Simulation summary

| Crystal | Theory | Remark | Result |
|---|---|---|---|
| non-crystalline La0.64Hf0.16Al0.12Si0.08O0.727N0.595 | r²SCAN | a learned potential made the glass | static relative permittivity 21.9 |
| non-crystalline Si0.78Al0.22O0.515N0.916 | r²SCAN with HSE06's shift | a learned potential made the glass | calculated Tauc gap 5.05 eV; refractive index at 633 nm 1.869 |
| non-crystalline As19Te35Se41S5 | r²SCAN+rVV10 | a learned potential made the glass | density (d) 4.895 g cm⁻³; tensile modulus 17.0 GPa; mean coordination number ⟨r⟩ 2.26; average bond length d_avg 2.542 Å; energy of formation 0.0430 eV atom⁻¹ |
| non-crystalline Al0.8Hf0.2O0.851N0.5 | r²SCAN with HSE06's shift | a learned potential made the glass | calculated Tauc gap 4.27 eV; refractive index at 633 nm 1.974 |
| non-crystalline In15Ge27Te58 | r²SCAN+rVV10 | a learned potential made the glass | density (d) 5.597 g cm⁻³; tensile modulus 25.7 GPa; mean coordination number ⟨r⟩ 3.03; average bond length d_avg 2.778 Å; energy of formation -0.0876 eV atom⁻¹ |
| amorphous Zr91Si9 oxide | r²SCAN with HSE06's shift | a learned potential made the glass | calculated Tauc gap 5.16 eV; refractive index at 633 nm 2.118 |
| non-crystalline 58.7In2O3·31.7WO3·9.5SnO2 | r²SCAN | a learned potential made the glass | static relative permittivity 18.0 |
| non-crystalline Si0.36Al0.35Hf0.29O1.327N0.332 | r²SCAN+rVV10 | a learned potential made the glass | density (d) 4.977 g cm⁻³; tensile modulus 134 GPa; cation coordination number (mean) 4.75; average bond length d_avg 1.886 Å; energy of formation -2.83 eV atom⁻¹ |